Computed values

At the r2SCAN+D4 level, Zn2Mg5O7 (#12) (+3% axial strain in the [010] direction) shows a hole effective mass m_h* harmonically averaged over directions of 2.097 m_0.